r2SCAN+D3(BJ)-ATM predicts that SrAg2GaGe (I4mm) has a volume per atom of 21 A^3/atom.